According to r2SCAN-D4//ωB97X-D3(BJ), gaseous YCl (name: yttrium monochloride) (remark: not checked against measurements) has a vertical ionization energy of 6.15 eV, an adiabatic ionization energy of 6.18 eV, a vertical electron affinity of 0.93 eV, an adiabatic electron affinity of 1.03 eV and an anion vertical detachment energy of 1.15 eV.

According to PBE0-D3(BJ)//ωB97X-D3(BJ), gaseous V(NEtMe)4 (name: tetrakis(ethylmethylamido)vanadium) (remark: not checked against measurements) has a vertical ionization energy of 6.52 eV, an adiabatic ionization energy of 5.75 eV, an adiabatic electron affinity of 0.52 eV and an anion vertical detachment energy of 1.01 eV.

According to PBE0-D3(BJ)//ωB97X-D3(BJ), gaseous Hf(SH) (name: (sulfanyl)hafnium) (remark: not checked against measurements; the neutral has a lower form) has a vertical ionization energy of 6.72 eV, an adiabatic ionization energy of 6.63 eV, a vertical electron affinity of 0.66 eV and an adiabatic electron affinity (the anion is rearranged) of 2.71 eV.

According to PBE0-D3(BJ)//ωB97X-D3(BJ), gaseous WF3(OH) (name: trifluoro(hydroxo)tungsten) (remark: not checked against measurements) has a vertical ionization energy of 9.01 eV, an adiabatic ionization energy of 8.11 eV, a vertical electron affinity of 0.84 eV, an adiabatic electron affinity of 1.47 eV and an anion vertical detachment energy of 2.01 eV.

At the ωB97M-V//ωB97X-D3(BJ) level, gaseous Hf(MeCp)(NMe2) (name: (dimethylamido)(methylcyclopentadienyl)hafnium) (remark: not checked against measurements; a ground state's spin is unsure; spin-contaminated) shows a vertical ionization energy of 6.04 eV, an adiabatic ionization energy (the cation is rearranged) of 5.46 eV, a vertical electron affinity of 0.20 eV and an adiabatic electron affinity of 0.26 eV.

At the r2SCAN-D4//ωB97X-D3(BJ) level, gaseous TeH(SH) (name: hydrido(sulfanyl)tellurium) (remark: not checked against measurements) shows a vertical ionization energy of 8.83 eV, an adiabatic ionization energy of 8.28 eV, a vertical electron affinity of 0.21 eV, an adiabatic electron affinity of 1.21 eV and an anion vertical detachment energy of 2.01 eV.

At the PBE0-D3(BJ)//ωB97X-D3(BJ) level, gaseous Te(SiMe3)Cl (name: chloro(trimethylsilyl)tellurium) (remark: not checked against measurements) shows a vertical ionization energy of 8.04 eV, an adiabatic ionization energy of 7.82 eV, a vertical electron affinity of 0.67 eV, an adiabatic electron affinity of 1.74 eV and an anion vertical detachment energy of 2.81 eV.

At the ωB97M-V//ωB97X-D3(BJ) level, gaseous Al(OMe)2 (name: dimethoxoaluminium) (remark: not checked against measurements) shows a vertical ionization energy of 7.96 eV, an adiabatic ionization energy of 6.71 eV, a vertical electron affinity of 1.15 eV, an adiabatic electron affinity of 1.59 eV and an anion vertical detachment energy of 1.93 eV.

At the ωB97M-V//ωB97X-D3(BJ) level, gaseous LiCl (name: lithium chloride) (remark: not checked against measurements) shows a vertical ionization energy of 9.98 eV, an adiabatic ionization energy of 9.68 eV, a vertical electron affinity of 0.38 eV and an anion vertical detachment energy of 0.46 eV.

According to r2SCAN-D4//ωB97X-D3(BJ), gaseous TiCl4(NCMe) (name: (acetonitrile)tetrachlorotitanium) (remark: not checked against measurements) has a vertical ionization energy of 9.95 eV, an adiabatic ionization energy of 9.30 eV, a vertical electron affinity of 1.55 eV, an adiabatic electron affinity (the anion is in loosely held pieces) of 2.49 eV and an anion vertical detachment energy (the anion is in loosely held pieces) of 3.19 eV.

According to r2SCAN-D4//ωB97X-D3(BJ), gaseous MoOCl2 (name: dichlorooxomolybdenum) (remark: not checked against measurements) has a vertical ionization energy of 9.23 eV, an adiabatic ionization energy of 8.97 eV, a vertical electron affinity of 1.80 eV, an adiabatic electron affinity of 1.91 eV and an anion vertical detachment energy of 1.97 eV.

At the CCSD(T)//ωB97X-D3(BJ) level, gaseous OAc (name: the neutral radical of the acetato ligand) (remark: not checked against measurements) shows a vertical ionization energy of 11.35 eV, an adiabatic ionization energy (the cation is rearranged) of 7.65 eV, a vertical electron affinity of 2.57 eV and an anion vertical detachment energy of 3.71 eV.